Calculated properties

bare Ge(100) slab with p(2×2) dimer buckling, surface Ge atom (bonded to 3 Ge, and to Zr of the adsorbate; 0.2 Å below the adsorbate-free surface's top heavy atom; one of 2 alike) beside intact adsorbed Zr(NMe2)4, coverage 0.78 per nm² by PBEsol ΔSCF on r2SCAN+rVV10 geometries (remark: its lab check passed, but had no case like this; a 3p hole stands in for the 3d one) → Ge 3d5/2 binding energy (referenced to the vacuum level of the adsorbate-free surface, calibrated to one measured line) 33.34 eV, Ge 3d5/2 binding energy shift relative to the substrate peak -0.48 eV
pristine Si<sub>0.5</sub>Ge<sub>0.5</sub>(100) with buckled dimers in a p(2×2) arrangement, surface Ge atom (bonded to 2 Si and Ge, and to C of the adsorbate; 0.5 Å below the adsorbate-free surface's top heavy atom) beside intact adsorbed hexafluorobutadiene, coverage 0.82 per nm² by r2SCAN ΔSCF on r2SCAN+rVV10 geometries (remark: its lab check passed, but had no case like this; one random arrangement of the alloy; a 3p hole stands in for the 3d one) → Ge 3d5/2 binding energy (referenced to the vacuum level of the adsorbate-free surface, calibrated to one measured line) 34.25 eV, Ge 3d5/2 binding energy shift relative to the substrate peak 0.33 eV, initial-state component of the Ge 3d5/2 binding energy shift with respect to the substrate line 0.18 eV, Ge 3d5/2 XPS shift due to final-state effects, measured from the substrate's own peak 0.15 eV